{"formula": "baddeleyite (ZrO2)", "case": "N substitutional on O neighboring a Nb substitutional on Zr (N(O)–Nb(Zr)), charge -1, spin 1/2, on the O site with 4 Zr at a mean 2.21 Å, about C1 symmetry, nucleus: Zr with 7 O at 2.05 to 2.28 Å, 3.43 Å from the atom with the most spin", "xc": "r2SCAN on HSE06 geometries", "remark": "not checked against measurements", "quadrupole coupling eQVzz/h of ⁹¹Zr [MHz]": -21.0}
{"formula": "ordered Hf0.5Zr0.5O2", "sg": "Pc", "case": "Al substitutional on Hf neighboring an Al substitutional on Hf (Al(Hf)–Al(Hf)), polar orthorhombic phase, Hf and Zr in alternate (001) planes, charge -1, spin 1/2, about C1 symmetry, nucleus: Zr with 7 O at 2.03 to 2.33 Å, 2.22 Å from the atom with the most spin", "xc": "DD-PBE0 on HSE06 geometries", "remark": "this charge is never the stable one", "quadrupole coupling eQVzz/h of ⁹¹Zr [MHz]": -34.5, "net spin on the atom (in its Voronoi cell) [electrons]": -0.007}